First-principles data

PET-OMAD-S (machine-learned potential) run on wurtzite GaN [P63mc], +2.4% uniaxial strain along [1-100], other dimensions held finished: energy relative to the unstrained structure = 6.395 meV atom⁻¹, uniaxial stress σ (positive in tension) = 7.434 GPa
AM05 run on rhombohedral Li8HfO6 [R-3, rhombohedral], under biaxial strain of -0.8% in the (0001) plane (remark: doubtful: it includes the strain energy of another functional's geometry) finished: energy relative to the unstrained structure = 1.445 meV atom⁻¹